Calculated properties

Calculations on an In atom (bonded to 6 O; 3.65 Å from the defect) at an O vacancy (charge +2; the missing O was bonded to 2 In and 1 Ga; nearest metals In at 2.0 Å, In at 2.3 Å, Ga at 2.5 Å, In at 3.1 Å and In at 3.4 Å) in a-In–Ga–Zn–O with cation ratio In:Ga:Zn = 2:1:1 with LAK on r2SCAN geometries (remark: such values missed their lab check, which had only other elements; a learned potential made the glass; includes a lasting rearrangement of the glass) yield a ¹¹⁵In nuclear quadrupole coupling constant (C_Q) of 112 MHz.